Simulation summary

HSE06 predicts that monoclinic ClF3H2Na2 (Pm, no. 6) has a lowest ω_opt(Γ) (< 0 if imaginary) of 58.86 cm^-1.
PBEsol predicts that tetragonal Ge2W3Zr (I4mm, no. 107) has a D(E) averaged from about 0.2 eV below to about 0.2 eV above EF of 0.520 states/eV per atom, a Voigt–Reuss–Hill shear modulus of 29.10 GPa, an isotropic Young's modulus in the Voigt–Reuss–Hill (VRH) scheme of 82.16 GPa, an elastic constant C11 of 145.7 GPa, an elastic constant C12 of 142.7 GPa and an elastic constant C13 of 143.5 GPa.
DSH+SOC gives cubic F6SiSr (Fm-3m, no. 225) a calculated bandgap energy of 14.39 eV.
DD-r2SCANH predicts that cubic ordered BaSi0.5Ge0.5O3 (Fm-3m, no. 225) has a calculated direct band gap of 2.569 eV.
r2SCAN+D3(BJ) gives tetragonal Cs2I2K2O (I4/mmm, no. 139) an enthalpy of formation of -1.68 eV atom⁻¹.
PBEsol gives tetragonal CeMgSn (I4/mmm, no. 139) a transverse elastic wave velocity in the polycrystal of 2.392 km s⁻¹ and a θD from elastic constants of 265.9 K.
LDA gives rhombohedral MoN3Ta2 (R32, no. 155) (remark: doubtful: it includes the strain energy of another functional's geometry) an enthalpy of formation of -1.33 eV atom⁻¹.
HSE06 gives trigonal Ce2N2S (P-3m1, no. 164) a lowest ω_opt(Γ) (< 0 if imaginary) of 119.2 cm^-1.
M06-SX gives rhombohedral ordered Mg0.8Hg0.2S0.4Se0.6 (R3m, no. 160) (+3.6% shear strain between [11-20] and [0001]) a calculated bandgap energy of 1.89 eV.
HISS gives tetragonal In2MgSe4 (I-42m, no. 121) (+1.6% biaxial strain in the (110) plane, other dimensions held) a lowest ω_opt(Γ) (< 0 if imaginary) of 68.61 cm^-1.
rVV10 gives trigonal Pt2SSe5Zr (P3m1, no. 156) an enthalpy of formation of -0.68 eV atom⁻¹.
WC gives cubic Co4Mg3Si4 (I-43m, no. 217) a D(E) averaged from about 0.4 eV below to about 0.4 eV above EF of 0.422 states/eV per atom.